Computed values

gaseous WOCl4(AsH3)⁻, doublet, anion of: (arsine)tetrachlorooxotungsten / ωB97X-D3(BJ) / zero-point energy 0.894 eV
gas-phase reaction AlMeCl2(AsH3) → AlMeCl2 + AsH3 / a collision-limit estimate on CCSD(T)//PBE0-D3(BJ) (remark: not checked against measurements) / log10 of an upper bound on the high-pressure rate constant in s⁻¹ (200 °C) 12.0 / log10 of an upper bound on the high-pressure rate constant in s⁻¹ (300 °C) 12.9
substrate-free ZrO2 film 4 cation layers thick, cut parallel to the (110) plane of the non-polar Pbcn crystal, planes indexed using lattice constants 5.0, 5.6, 5.2 Å, after adsorption of 3 H2O on each face of the 39 Å² cell / LDA on r²SCAN+rVV10 geometries (remark: not checked against measurements; the Pbcn crystal isn't quite a minimum; it may have no barrier to the lower form; only metastable) / energy relative to the bulk monoclinic (P21/c) phase and free H2O at 0 K 1.8 meV per cation
CO2 adsorbed on Co/Si-terminated CoSi2(110) / detailed balance with unit sticking on optB88-vdW//rev-vdW-DF2 (remark: the same calculation in rev-vdW-DF2 missed its lab check on binding energies) / log10 of the desorption rate constant in s⁻¹ (200 °C) 10.2 / log10 of the desorption rate constant in s⁻¹ (300 °C) 11.3 / log10 of the desorption rate constant in s⁻¹ (400 °C) 12.1
Ru(0001) (clean surface), reaction HfCp(NMe2)3 → C11H22HfN3* + H* (by C-H scission; HfCp(NMe2)3 = (cyclopentadienyl)tris(dimethylamido)hafnium) at a full inhibitor layer of methanesulfonic acid (bound by MeSO3H → CH3SO3* + ½ H2; 5.7 per nm²), less one molecule per cell,, A = 1.57 nm², P = 10 Pa / transition-state theory on r²SCAN+rVV10 (remark: not checked against measurements; a product has no bond to the surface, and might desorb; assumes that the H is carried off; the inhibitors move aside, over an unknown barrier; with estimated vibrations) / log10 of the net rate per site in s⁻¹, ignoring competing reactions (150 °C) -11.9 / log10 of the net rate per site in s⁻¹, ignoring competing reactions (250 °C) -11.0 / log10 of the net rate per site in s⁻¹, ignoring competing reactions (350 °C) -10.3
reaction Ti(CH3)2Cp2* → Ti(cyclo[CCHCHCHCH])(CH3)2(Cp)* + H* on Si-terminated C49-TiSi2(021) (axes a < c < b) / harmonic transition-state theory on r²SCAN+rVV10//rev-vdW-DF2 (remark: the same calculation in rev-vdW-DF2 missed its lab check on barriers; the barrier may be far too high, as the path may not begin at the reactant's lowest pose) / log10 of the forward rate constant in s⁻¹ (200 °C) -1.7 / log10 of the forward rate constant in s⁻¹ (300 °C) 1.0 / log10 of the forward rate constant in s⁻¹ (400 °C) 2.9 / log10 of the backward rate constant in s⁻¹ (300 °C, per site at unit coverages) -1.5 / log10 of the reaction probability per collision from the gas (300 °C) -5.4
V_O–2H complex near the interface of a-Al2O3 on a-In3GaZn2O8, 2.6 angstroms inside the In3GaZn2O8 (amorphous) from interface 1 / r2SCAN (remark: one site in one model; the glass itself may hold the carrier; the passivant doesn't stay bonded at the defect; the defect moves or rebonds away from this site; includes a wider rearrangement of the stack; an unsure charge correction; the same calculation in HSE06 missed its lab check) / transition level above valence band of amorphous In3GaZn2O8 (+4/+2) 0.87 eV
Cu(111) (clean surface), reaction [C2H3O2]* + HfCp(NMe2)3 → NMe2* + [C2H3O2]Hf(C5H5)(NMe2)2* (HfCp(NMe2)3 = (cyclopentadienyl)tris(dimethylamido)hafnium) at a full inhibitor layer of acetic acid (bound by AcOH → C2H3O2* + ½ H2; 6.7 per nm²), less one molecule per cell,, A = 1.48 nm², P = 10 Pa / transition-state theory on optB88-vdW//r²SCAN+rVV10 (remark: not checked against measurements; an unconfirmed saddle; other bonds change too; the product can fall back, so it assumes a further step that takes 1 s; with estimated vibrations) / log10 of the net rate per site in s⁻¹, ignoring competing reactions (150 °C) -11.6 / log10 of the net rate per site in s⁻¹, ignoring competing reactions (250 °C) -10.6 / log10 of the net rate per site in s⁻¹, ignoring competing reactions (350 °C) -11.2
intermediate of the gas-phase ligand exchange Ru(Me-amd)2(CO)2 + Si2H6 → RuH(Me-amd)(CO)2 + CH3NC(CH3)N(CH3)SiH2SiH3, singlet, with both the old and the new bonds; Me-amd: N,N'-dimethylacetamidinate / ωB97X-D3(BJ) / Ru-N distance (bond that the reaction breaks) 2.14 Å / Ru-N Mayer bond order (bond that the reaction breaks) 0.36 / Si-H distance (bond that the reaction breaks) 1.67 Å / Si-H Mayer bond order (bond that the reaction breaks) 0.42 / Ru-H distance (bond that the reaction forms) 1.67 Å / Ru-H Mayer bond order (bond that the reaction forms) 0.50
gaseous SnF2(NH2), name: amidodifluorotin / ωB97X-D3(BJ) / Sn-F distance (center to ligand) 1.924 Å / Sn-N distance 2.035 Å / F-Sn-F angle 104 degrees / F-Sn-N angle 104 degrees
Si•(Si₂Ge) dangling bond near the HfO2/SiO2/Si0.75Ge0.25(001) interface with the Si0.75Ge0.25 held to the Si in-plane lattice, 0.4 Å into the Si0.75Ge0.25 from interface 1, the upper (001) face of Si0.75Ge0.25 against SiO2, total charge 0, reaction: Si• + H2O → Si-OH + H / r²SCAN + harmonic transition-state theory (remark: one path at one site in one model; the released atom ends up bonded, not free; an end point may not be fully relaxed; the start differs between HSE06 and r2SCAN; only H's modes are counted; no tunnelling; not checked against measurements) / kinetic isotope effect on the forward rate, hydrogen over deuterium (at 125 °C) 7.7 / kinetic isotope effect on the forward rate, hydrogen over deuterium (at 400 °C) 3.3
HCl-mediated Si–O bond scission in the SiO2 model cluster SiF3-OSi(OH)3 in water, 3 more waters included explicitly, 1 mol dm⁻³ etchant with its components already associated, proceeds associatively / ωB97M-V/SMD//B3LYP-D4 (remark: this method missed its lab check; the change with temperature is unreliable) / Gibbs energy barrier at 80 °C (largest rise from the reactants or any minimum reached first) 81.9 kJ/mol / log10 of the Eyring rate per bond in s⁻¹ (80 °C, 1 mol/L of preassociated etchant) 0.7
ferroelectric lithium metatantalate (R3c), F_i / r2SCAN (remark: the guest may have taken a host atom's site) / Bader charge of the F atom (defect charge +3) -0.81 e / Bader charge of the F atom (defect charge +2) -0.82 e / Bader charge of the F atom (defect charge +1) -0.81 e
O in place of one Pd atom 1.9 Å below the Pd(100) surface, O relaxes off the site / rev-vdW-DF2 (remark: this method missed its lab check on pure metals; metastable, as the impurity lies over 1 eV lower away from the site) / substitution energy (O taken from gaseous H2O minus H2, Pd returned to solid Pd) 3.35 eV / segregation energy (from the like site 3.9 Å deep, negative if this site is favored) 0.03 eV
(101)-oriented α-cristobalite SiO2 with a single-silanol surface concentration of 4.9 × 10¹⁴ cm⁻², C atom (in C8H12HfNO2; bonded to 3 H and N; one of 2 alike) of the adsorbed product of the step O-Hf(C5H5)(NMe2)2* + HCOOH → O-Hf(C5H5)(NMe2)(O2CH)* + HNMe2 (earlier: HfCp(NMe2)3 binds at O-H and loses NMe2 as HNMe2), surface concentration Γ = 0.61 nm⁻² / r²SCAN ΔSCF on r²SCAN+rVV10 geometries (remark: its lab check passed, but had no case like this; the product may have lower forms) / core-level C 1s binding energy (from the vacuum level of the adsorbate-free surface, calibrated to one measured line) 290.89 eV
the reaction MoCp2Cl2* + Al(CH3)2* → MoCp2Cl* + Al(CH3)2Cl* on Mo(110) / optB88-vdW//rev-vdW-DF2 (remark: this method puts whole depositions too far uphill) / reaction energy (each species adsorbed separately) -2.69 eV